Calculated properties

Calculations on the reaction Ru(PhEt)(chd)* + O* → Ru(cyclo[CH2CHCHCHCHCH])(PhEt)* + OH* on Ru(0001) precovered with 5.0 O per nm² (1.59 nm² cell, PhEt: ethylbenzene, chd: 1,3-cyclohexadiene) with rev-vdW-DF2 (remark: this method missed its lab check on clean surfaces' barriers; the clean surface's cell may differ in width) yield an energy of the transition state less that on the clean surface, both relative to the gas of 0.68 eV.

With optB88-vdW//rev-vdW-DF2, we obtain for the reaction Mo((CH3)3CN)2(N(CH3)2)2* + O* → Mo((CH3)3CN)2(CH3NCH2)(N(CH3)2)* + OH* on Mo(110) precovered with 9.1 O per nm² (1.75 nm² cell) (remark: the same calculation in rev-vdW-DF2 missed its lab check on clean surfaces' barriers; the clean surface's cell may differ in width) an energy of the transition state less that on the clean surface, both relative to the gas of 2.07 eV.

Calculations on SiH* dissociation into H* and Si* on SiCl-covered Rh(111) (SiCl coverage 7.0 nm⁻²) (supercell area of 1.01 nm²) with rev-vdW-DF2 (remark: this method missed its lab check on clean surfaces' barriers; the barrier may be too high, as the path starts above the reactants' lowest state; the layer rearranges into a higher form than its reference, and a lower one may exist; the clean surface's value is doubtful) yield an energy of the transition state less that on the clean surface, both relative to the gas of 0.39 eV.

Calculations on the reaction Cu(hfac)2* → Cu(CF3C(O)CC(CF3)O)(hfac)* + H* on Al-terminated θ-CuAl2(001) precovered with 3.8 CH3 per nm² (1.83 nm² cell, hfac: hexafluoroacetylacetonate) with optB88-vdW//rev-vdW-DF2 (remark: the same calculation in rev-vdW-DF2 missed its lab check on clean surfaces' barriers; the surface itself rearranges; the search may have missed a lower arrangement of the layer; it binds differently on the clean surface) yield an energy of the transition state less that on the clean surface, both relative to the gas of 0.64 eV.

With optB88-vdW//rev-vdW-DF2, we obtain for the reaction Ir(acac)(CO)2* → Ir(CH3C(O)CC(CH3)O)(CO)2* + H* on Ir(111) precovered with 5.6 CO per nm² (1.61 nm² cell, acac: acetylacetonate) (remark: the same calculation in rev-vdW-DF2 missed its lab check on clean surfaces' barriers; the clean surface's cell may differ in width) an energy of the transition state less that on the clean surface, both relative to the gas of 0.96 eV.

With optB88-vdW//rev-vdW-DF2, we obtain for the reaction SiCl2SiCl3* → SiCl3* + SiCl2* on Si-terminated tetragonal MoSi2(112) precovered with 3.2 CH per nm² (supercell area of 1.24 nm²) (remark: the same calculation in rev-vdW-DF2 missed its lab check on clean surfaces' barriers; the barrier may be too high, as the path starts above the reactants' lowest state; the surface itself rearranges; the clean surface's value is doubtful) an energy of the transition state less that on the clean surface, both relative to the gas of 0.03 eV.

Calculations on the reaction cyclo[CCCHCHCH]* → CHCHCHCC* on Al-terminated RuAl(100) precovered with 5.6 Cl per nm² (1.07 nm² cell) with RPBE//rev-vdW-DF2 (remark: the search may have missed a lower arrangement of the layer) yield an energy of the transition state less that on the clean surface, both relative to the gas of 0.78 eV.